Formula; Space group; Functional; Result
AuI4O12Rb; #5; r2SCAN meta-GGA; "electrons per atom (filled shells, Rb 4p) 6.0; band centre from the valence band top (filled shells, Rb 4p) -7.93 eV; electrons per atom (filled shells, Au 5d) 8.8; band centre from the valence band top (filled shells, Au 5d) -3.34 eV; electrons per atom (filled shells, I 5p) 2.3; band centre from the valence band top (filled shells, I 5p) -4.81 eV"
C20H24N2O10; #2; r²SCAN+rVV10; "electrons per atom (filled shells, C 2p) 2.6; band centre from the valence band top (filled shells, C 2p) -5.18 eV; electrons per atom (filled shells, H 1s) 0.6; band centre from the valence band top (filled shells, H 1s) -6.27 eV; electrons per atom (filled shells, O 2p) 4.8; band centre from the valence band top (filled shells, O 2p) -3.58 eV"
ScCo3Ga2; P6/mmm; r2SCAN meta-GGA; "electrons per atom (filled shells, Ga 4p) 2.6; band centre from the Fermi level (filled shells, Ga 4p) -3.79 eV"
CaC2S2O6F6; R-3; r²SCAN+rVV10; "electrons per atom (filled shells, C 2p) 1.6; band centre from the valence band top (filled shells, C 2p) -7.58 eV; electrons per atom (filled shells, S 3p) 1.6; band centre from the valence band top (filled shells, S 3p) -6.33 eV; electrons per atom (filled shells, O 2p) 4.9; band centre from the valence band top (filled shells, O 2p) -2.45 eV"
Fe5P3Tb; #62; r2SCAN meta-GGA; "electrons per atom (filled shells, Tb 5d) 2.6; band centre from the Fermi level (filled shells, Tb 5d) -3.72 eV; electrons per atom (filled shells, Fe 3d) 6.8; band centre from the Fermi level (filled shells, Fe 3d) -3.03 eV; electrons per atom (filled shells, P 3p) 3.9; band centre from the Fermi level (filled shells, P 3p) -5.11 eV"
CoGe2Zr6; #189; r2SCAN meta-GGA; "electrons per atom (filled shells, Zr 4d) 3.1; band centre from the Fermi level (filled shells, Zr 4d) -1.59 eV; electrons per atom (filled shells, Co 3d) 7.8; band centre from the Fermi level (filled shells, Co 3d) -2.00 eV; electrons per atom (filled shells, Ge 4s) 1.4; band centre from the Fermi level (filled shells, Ge 4s) -8.71 eV"
Ca2Ga3GePd4; #115; r2SCAN meta-GGA; "electrons per atom (filled shells, Ge 4s) 1.5; band centre from the Fermi level (filled shells, Ge 4s) -8.75 eV; electrons per atom (filled shells, Ge 4p) 3.0; band centre from the Fermi level (filled shells, Ge 4p) -3.22 eV"
Ba3KS6U; #167; r²SCAN+rVV10; "electrons per atom (filled shells, K 3p) 6.0; band centre from the valence band top (filled shells, K 3p) -13.07 eV; electrons per atom (filled shells, Ba 5p) 6.0; band centre from the valence band top (filled shells, Ba 5p) -12.34 eV; electrons per atom (filled shells, U 6d) 2.8; electrons per atom (filled shells, U 5f) 2.8"
C26H36B10O8; #2; r²SCAN+rVV10; "electrons per atom (filled shells, O 2p) 4.5; band centre from the valence band top (filled shells, O 2p) -3.22 eV"
CH3CeO7S; P43; r²SCAN+U; "electrons per atom (filled shells, C 2p) 1.9; band centre from the valence band top (filled shells, C 2p) -7.90 eV; electrons per atom (filled shells, S 3p) 1.2; band centre from the valence band top (filled shells, S 3p) -8.12 eV; electrons per atom (filled shells, O 2p) 4.8; band centre from the valence band top (filled shells, O 2p) -4.99 eV"
Pd8Sb2Te; #12; r2SCAN meta-GGA; "electrons per atom (filled shells, Pd 4d) 9.4; band centre from the Fermi level (filled shells, Pd 4d) -3.02 eV; electrons per atom (filled shells, Sb 5s) 1.5; band centre from the Fermi level (filled shells, Sb 5s) -10.55 eV; electrons per atom (filled shells, Sb 5p) 3.2; band centre from the Fermi level (filled shells, Sb 5p) -4.62 eV"
Ga3NbPd12; #123; r2SCAN meta-GGA; "electrons per atom (filled shells, Ga 4p) 1.9; band centre from the Fermi level (filled shells, Ga 4p) -3.79 eV"
Ge3Y2Zn; #62; r2SCAN meta-GGA; "electrons per atom (filled shells, Ge 4p) 3.1; band centre from the Fermi level (filled shells, Ge 4p) -3.04 eV"
Hf2AlSn; P21/m; r2SCAN meta-GGA; "electrons per atom (filled shells, Hf 5d) 3.2; band centre from the Fermi level (filled shells, Hf 5d) -1.89 eV; electrons per atom (filled shells, Al 3p) 2.4; band centre from the Fermi level (filled shells, Al 3p) -2.95 eV; electrons per atom (filled shells, Sn 5s) 1.2; band centre from the Fermi level (filled shells, Sn 5s) -8.36 eV"
Ge2Pt7Zr; #139; r2SCAN meta-GGA; "electrons per atom (filled shells, Zr 4d) 2.9; band centre from the Fermi level (filled shells, Zr 4d) -3.93 eV; electrons per atom (filled shells, Pt 5d) 9.0; band centre from the Fermi level (filled shells, Pt 5d) -3.78 eV; electrons per atom (filled shells, Ge 4s) 1.4; band centre from the Fermi level (filled shells, Ge 4s) -10.19 eV"
Dy5NiPb3; #193; r2SCAN meta-GGA; "electrons per atom (filled shells, Dy 5d) 2.0; band centre from the Fermi level (filled shells, Dy 5d) -1.98 eV; electrons per atom (filled shells, Ni 3d) 8.9; band centre from the Fermi level (filled shells, Ni 3d) -2.08 eV; electrons per atom (filled shells, Pb 6s) 1.5; band centre from the Fermi level (filled shells, Pb 6s) -8.91 eV"
CaPdGa2Al4; P4/mmm; r2SCAN meta-GGA; "electrons per atom (filled shells, Al 3p) 2.1; band centre from the Fermi level (filled shells, Al 3p) -3.71 eV"
CaGa3LaO7; #35; r2SCAN meta-GGA; "electrons per atom (filled shells, Ga 4p) 0.8; band centre from the valence band top (filled shells, Ga 4p) -2.87 eV; electrons per atom (filled shells, O 2p) 5.0; band centre from the valence band top (filled shells, O 2p) -1.69 eV"
Y2MnCo3Ge4; P-4m2; r2SCAN meta-GGA; "electrons per atom (filled shells, Y 4d) 2.2; band centre from the Fermi level (filled shells, Y 4d) -2.68 eV; electrons per atom (filled shells, Mn 3d) 5.6; band centre from the Fermi level (filled shells, Mn 3d) -2.93 eV; electrons per atom (filled shells, Co 3d) 8.0; band centre from the Fermi level (filled shells, Co 3d) -1.77 eV"
Hg2O5Te; #33; r2SCAN meta-GGA; "electrons per atom (filled shells, O 2p) 5.1; band centre from the valence band top (filled shells, O 2p) -2.68 eV"
C6H12F6N2OSi; P21; r²SCAN+rVV10; "electrons per atom (filled shells, N 2p) 3.9; band centre from the valence band top (filled shells, N 2p) -6.83 eV; electrons per atom (filled shells, H 1s) 0.5; band centre from the valence band top (filled shells, H 1s) -6.07 eV; electrons per atom (filled shells, Si 3p) 0.6; band centre from the valence band top (filled shells, Si 3p) -5.30 eV"
Ba3Cu4Al2; C2/m; r2SCAN meta-GGA; "electrons per atom (filled shells, Ba 5p) 6.0; band centre from the Fermi level (filled shells, Ba 5p) -14.10 eV; electrons per atom (filled shells, Cu 3d) 9.8; band centre from the Fermi level (filled shells, Cu 3d) -3.07 eV; electrons per atom (filled shells, Al 3p) 3.1; band centre from the Fermi level (filled shells, Al 3p) -2.06 eV"
Fr3NaO8; #121; r2SCAN meta-GGA; "electrons per atom (filled shells, O 2p) 4.3; band centre from the valence band top (filled shells, O 2p) -4.29 eV"
CSc2SnY; #123; r2SCAN meta-GGA; "electrons per atom (filled shells, Y 4d) 2.2; electrons per atom (filled shells, Sc 3d) 1.8; band centre from the Fermi level (filled shells, Sc 3d) -2.31 eV; electrons per atom (filled shells, Sn 5s) 1.4; band centre from the Fermi level (filled shells, Sn 5s) -8.01 eV; electrons per atom (filled shells, Sn 5p) 3.3"